Computed values

Compound; System; Functional; Remark; Shortest Al(adsorbate)-N(surface) bond length [angstrom]
AlMe2(OiPr) adsorbed on TiN(111), with a full layer of NH in the places of the next N; 1.08 intact molecules per nm²; rev-vdW-DF2; an idealized termination; 2.00
Al(NMe2)3 adsorbed on bare cubic TaN(100), distorted; 0.65 intact molecules per nm²; vdW-DF2; "the thin slab distorts; the surface is metastable, as it has a lower form"; 1.88